Simulation summary

When (cyclopentadienyl)tris(dimethylamido)hafnium adsorbed on a full inhibitor layer of HCOOH (bound by HCOOH → CHO2* + ½ H2; 7.4 per nm²) on clean W(110) surface (1.48 nm² of surface per supercell) is calculated with r2SCAN+rVV10, the d(Hf_mol···O_inh), shortest is 2.36 Å, the precursor Hf height above the top non-hydrogen atom of the undisturbed layer is 2.2 Å and the Bader net charge of the adsorbate is 0.07 e.

We ran r2SCAN+rVV10 on HfCl4 adsorbed on a full inhibitor layer of acetic acid (bound by AcOH + OH* → C2H3O2* + H2O; 3.9 per nm²), less one molecule per cell, on amorphous Ta$_2$O$_5$ with 4.7 OH/nm² (1.27 nm² of surface per supercell) (remark: one patch of a glass that a learned potential made; the slab has a lower form) and found that its d(Hf_mol···O_inh), shortest is 2.11 Å, its precursor Hf height above the top non-hydrogen atom of the undisturbed layer is -1.4 Å and its Bader net charge of the adsorbate is -0.11 e.